r²SCAN+rVV10 gives a-Sb₁₉Te₈₁ (remark: a learned potential made the glass) a volumetric mass density of 5.816 g/cm3, a Young's modulus (Y) of 20.290 GPa, a CN_avg of 2.475, an average nearest-neighbor bond length of 2.884 Å and a per-atom formation energy of 0.062 eV atom⁻¹.

r2SCAN predicts that Co₆₁P₂₁Ta₁₈ metallic glass (remark: a learned potential made the glass) has a density d of 10.4 g/cm3.

r²SCAN+rVV10 gives a-Hf₀.₃₈Zr₀.₃₆Ta₀.₂₆O₂.₁₃ (remark: a learned potential made the glass) a volumetric mass density of 7.752 g/cm3, a Young's modulus (Y) of 127.391 GPa, an average cation coordination of 6.335, an average nearest-neighbor bond length of 2.086 Å and a per-atom formation energy of -3.505 eV atom⁻¹.

a learned potential predicts that a-SiAlTaOxNy (Si:Al:Ta = 49:43:8, O:N = 70:30) has a volumetric mass density of 3.288 g/cm3, an atomic number density ρ_0 of 79.692 atoms/nm³ and a mean coordination of the cations of 4.204.